Computed values

According to rev-vdW-DF2//r2SCAN+rVV10, hydroxylated m-HfO2(001) (7.6 bridging OH nm⁻²) after exchange of 5.7 OH nm⁻² for F (1.05 nm² slab cell) has a change in the vacuum level from the unmodified surface, with potentials aligned deep in the slab of 0.87 eV. At the DD-PBE0 on HSE06 geometries level, the C_Si–C_i pair in c-elemental silicon (charge -1, spin 1/2, about C2v symmetry, nucleus: Si with 1 C at 1.85 Å and 3 Si at 2.34 to 2.43 Å, 2.77 Å from the atom with the most spin, mean of 2 alike) (remark: the isotropic part lacks core polarization) shows a ²⁹Si isotropic hyperfine coupling constant of -120 MHz and an A_dip(²⁹Si) (A∥ = A_iso + 2A_dip) of -5.27 MHz. At the HSE06 (relaxed in HSE06) level, one N atom replacing one O atom in amorphous In-Ga-Zn oxide (In:Ga:Zn atomic ratio 1:1:2) (O site with Ga–O = 1.88 Å and Zn–O = 2.02, 2.07, 2.08 Å before defect formation) (remark: a learned potential made the glass; not checked against measurements, and a related check on crystals missed; one site in one model; may include the glass's own relaxation; includes a lasting rearrangement of the glass) shows an effective correlation energy U of 0.01 eV. At the harmonic transition-state theory on RPBE//rev-vdW-DF2 level, the reaction iPr-dad* → 2 CH3CH(CH3)NCH* on Ni/Si-terminated NiSi(111) (iPr-dad: 1,4-diisopropyl-1,4-diazabutadiene) (remark: the surface itself rearranges; the barrier may be too low, as DFT didn't follow the whole path) shows a log10 of the forward rate constant in s⁻¹ at 200 °C of 8.6, a log10 of the forward rate constant in s⁻¹ at 300 °C of 9.5 and a log10 of the forward rate constant in s⁻¹ at 400 °C of 10.2. At the r2SCAN level, an In atom (bonded to 5 O; 3.82 Å from the defect) at interstitial H (charge +1; as a hydroxyl; nearest metals In at 2.5 Å, In at 2.7 Å, In at 2.7 Å, Ga at 2.7 Å and Ga at 2.8 Å) in am-InGaZnO4 (remark: such values missed their lab check, which had only other elements; a learned potential made the glass) shows a ¹¹⁵In C_Q of 247 MHz and a η (EFG) of 0.50. At the B3LYP-D4/C-PCM level, the first transition state in the aqueous cleavage of the Ge-Si bond of Ge(SiH3)(OH)2-SiH3 (a cluster model of SiGe) by OH⁻ with N(CH3)4⁺ (3 further explicit waters, etchant at 1 mol/L, its parts already together, associative path; at this point: Ge-O forms and 2 H transfers) shows an interatomic distance r(Ge-Si) for the bond to the departing group of 2.397 Å, an imaginary frequency (absolute value) of 755 cm⁻¹, a length of the partially formed Ge-O bond of 2.674 Å and an attack angle relative to the bond to the leaving group of 73 deg. According to r2SCAN+rVV10, the etch step (*O)3Si(OH) + H2O(g) → (*O)2Si(OH)2 + *OH (H2O breaking the Si-O back bond) on α-cristobalite SiO2(101) with 4.9 single silanols per nm² (1.63 nm² cell) has a r(Si-O) at the TS, bond formed of 1.81 Å, a r(O-H) at the TS, bond formed of 1.14 Å, an O-H separation at the saddle point (bond broken in the reaction) of 1.28 Å, a Si-O separation at the saddle point (bond broken in the reaction) of 1.88 Å and a lower limit of the imaginary vibrational frequency at the transition state of 777 cm⁻¹. At the r2SCAN level, interstitial H at the core of the pure-edge Lomer dislocation with C core atoms in cubic carborundum in F-43m (Burgers vector 1/2⟨110⟩, line along ⟨110⟩, glide plane (001), core structure: 5/7 ring, one defect per 12.3 Å of line) (remark: this method missed its lab check in Si; the crystal between the cell's cores is strongly sheared) shows a binding energy to the dislocation (positive = attractive) at a Fermi level 0.34 eV above the VBM of 1.31 eV and a binding energy to the dislocation (positive = attractive) at a Fermi level 1.66 eV above the VBM of 1.12 eV. According to RPBE//r2SCAN+rVV10, the etch reaction CdF2(s) + 2 Hhfac(g) → Cd(hfac)2(g) + 2 HF(g) of CdF2 in its bulk form in Fm-3m (remark: only r2SCAN+rVV10 has a lab check's verdict) has a net reaction energy per atom removed of 0.88 eV. According to PBEsol ΔSCF on HSE06 geometries, a Si atom (bonded to 3 O at 1.62 to 1.64 Å and 1 Si at 2.43 Å; 5.8 Å from the defect's centre; 1.4 Å into the amorphous SiO2 from the interface) at a regular Si-Si bond with added H (charge +1; 1.1 Å into the Si from the interface) in a stack of SiO2-covered Si(001) (model #3) (remark: atoms' shifts narrowly missed their lab check; one small model of the interface; the named bond stays whole, and another breaks; the frozen core made Si's shifts 12% too large in test molecules; includes this model's interface dipole) has a Si 2p binding energy shift with respect to the average in the interior of defect-free silicon of 3.01 eV, a Si 2p ΔBE (initial-state part, ref. mean BE inside the Si without the defect) of 1.87 eV and a final-state contribution to the Si 2p core-level shift relative to the mean line inside defect-free Si of 1.14 eV. At the RPBE on PBEsol geometries level, substitutional Rh on the Ta site at the 1/2⟨111⟩ screw dislocation in cubic tantalum metal in Im-3m (slip vector 1/2⟨111⟩, line sense along ⟨111⟩, one defect per 8.5 Å of dislocation length) (remark: the same calculation in r2SCAN missed its lab check; only the best place tried, as it's hardly bound or is repelled) shows a binding energy to the dislocation (positive = attractive) of -0.03 eV. At the transition-state theory on r2SCAN+rVV10 (no better than guessing on published processes) level, the initial uptake of tricarbonyl(trimethylenemethane)ruthenium with no inhibitor on bare Ru(0001) versus α-cristobalite SiO2(101) with 4.9 Cl per nm² (10 Pa precursor partial pressure) (remark: this method missed its lab check on sticking probabilities; first steps on ideal surfaces, not a film's selectivity; this approach missed its lab check on selectivity; uptake on Ru(0001) may be too high) shows a log10 of the uptake rate on Ru(0001) over that on chlorinated cristobalite (150 °C) of 20.6, a log10 of the uptake rate on Ru(0001) over that on chlorinated cristobalite (250 °C) of 17.2 and a log10 of the uptake rate on Ru(0001) over that on chlorinated cristobalite (350 °C) of 14.9. According to HSE06 on r2SCAN geometries, a Zn atom (bonded to 5 O; 2.85 Å from the defect) at an O vacancy holding one H (charge -1; as H on metal; the missing O was bonded to 4 In; nearest metals In at 1.9 Å, In at 2.2 Å, In at 2.3 Å, In at 2.7 Å and Zn at 2.9 Å) in In-Zn-O in the amorphous phase (In:Zn at. ratio 1:2) (remark: such values missed their lab check; a learned potential made the glass; it may ionize in a larger cell; metals trap two of the electrons, and in HSE06 such forms are almost never as stable as charge +1) has a ⁶⁷Zn quadrupolar coupling constant C_Q of 13.7 MHz. At the r2SCAN with half a core hole level, an O atom (of a hydroxyl; neighbours Zn at 2.06 Å (which has 5 O), Ga at 2.08 Å (5 O), In at 2.12 Å (6 O); H at 0.997 Å; 1.0 Å from the defect) at interstitial H (charge +1; as a hydroxyl; nearest metals Zn at 2.5 Å, Ga at 2.5 Å, In at 2.6 Å, Ga at 2.7 Å and In at 2.8 Å) in amorphous mixed oxide of indium, gallium and zinc in the atomic proportions 2:1:1 (remark: such values missed their lab check; a learned potential made the glass) shows a defect-induced shift of the same atom's O K-edge onset of 2.28 eV and a ΔE_centroid (O K-edge XAS, relative to the same atom without the defect) of 1.21 eV. According to ωB97M-V//ωB97X-D3(BJ), gaseous Ti(OEt)2⁻ (doublet, anion of: diethoxotitanium) has an electronic energy of the quartet relative to the doublet of 0.69 eV. At the r2SCAN level, an O atom (bonded to 4 In; 2.60 Å from the defect) at an O vacancy (charge +2; the missing O was bonded to 3 In and 1 Zn; nearest metals Zn at 1.9 Å, In at 2.3 Å, In at 2.6 Å, In at 2.7 Å and In at 3.2 Å) in In-Zn-O in the amorphous phase (In:Zn at. ratio 2:1) (remark: not checked against measurements; a learned potential made the glass; without the cell's charged background, about 0.2 eV higher per unit of positive charge; with the core hole its sign may differ) shows an initial-state O 1s core-level shift (CLS) from the mean O binding energy in the defect-free film of 0.24 eV and an initial-state O 1s core-level shift (CLS) from the same atom's binding energy in the pristine structure of 0.45 eV.